{"compound": "Pb3Au2O5F2", "space_group": "I4/mmm, No. 139", "method": "r²SCAN", "density of electronic states g(E) within roughly 0.4 eV on either side of the Fermi level [states/eV per atom]": 0.133}
{"compound": "TaNb2MoCo8", "space_group": "R3m", "system": "+2% biaxial strain in the (0001) plane", "method": "PBE", "density of electronic states g(E) within roughly 0.4 eV on either side of the Fermi level [states/eV per atom]": 1.507, "spin polarization near the Fermi level [%]": -9.25, "largest on-site spin moment [μB]": 0.659}